Within PET-OMAD-S (machine-learned potential), CaInGe [P-62m] is found to have an average volume per atom of 24 Å³ per atom.
hexagonal ReB2 (uniaxial ε_[1-100] = +2%, ε_⊥ = 0) was studied in PET-OMat-S (machine-learned potential), where its E_strained − E_unstrained equals 7.704 meV atom⁻¹ and its uniaxial tensile stress (negative in compression) equals 13.47 GPa.